First-principles data

Mg3Y3Pt2Al in P31m by rev-vdW-DF2 → density of states within about 0.4 eV of the Fermi energy 0.698 states/eV per atom
Cs4Mg2Cd2Sb3As in Fmm2 by r²SCAN → electron band mass 0.20 m_e
RbCaSb (100) surface in P4/nmm, #129, 16.0 Å film by PET-OMAD-S (machine-learned potential) → surface energy σ 0.42 J/m²
Ca6NbO8 in Fm-3m, #225 by r²SCAN → density of states within about 0.4 eV of the Fermi energy 0.403 states/eV per atom
FrCdP (100) surface in P4/nmm, #129, 20.2 Å film by HSEsol+SOC (remark: doubtful: it includes the strain energy of another functional's geometry) → surface energy σ 0.43 J/m²
Pd3PtS8 in C2/m, #12 by GGA-PBEsol (remark: doubtful: the cell and its end members may not have kept one structure) → PtS2–PdS2 mixing energy (Pnnm endmembers as reference) 9.559 meV/atom
TiVO3 in R32, neutral Ti-on-V antisite, 40-atom cell by MS0 (remark: not the ground state) → density of states within about 0.4 eV of the Fermi energy 0.176 states/eV per atom, spin polarisation of the electronic states near the Fermi level -54.17 %, total spin magnetic moment of the cell 13 μ_B, largest atomic spin magnetic moment 2.179 μ_B
Nb4B2SnAs in P-6m2, #187, Ta_Nb center (site 1 of 2), 1 in 16 by HSEsol → density of states within about 0.4 eV of the Fermi energy 0.275 states/eV per atom
CoCrO4 in Cmcm, (110) surface, 13.4 Å film by HSE12s → calculated bandgap energy 2.76 eV
arsenic triselenide in C2/m, #12, Re_As center (6-fold site), 1 in 12 by PBEsol+SOC (remark: doubtful: the moment doesn't fit the electron count, so bands are partly filled on this k-mesh) → total spin magnetic moment of the cell 1.486 μ_B, largest atomic spin magnetic moment 0.870 μ_B, magnitude of the largest atomic orbital magnetic moment 0.109 μ_B
Hf5Zr3N2 in C2/c, #15, neutral O_i center, 40-atom cell, from the pure elements by r²SCAN → formation energy -5.55 eV
Ta2NbCo9 in R-3m, #166 by GGA-PBEsol → frequency of the lowest Γ-point optical mode (negative values denote imaginary frequencies) 115.4 cm⁻¹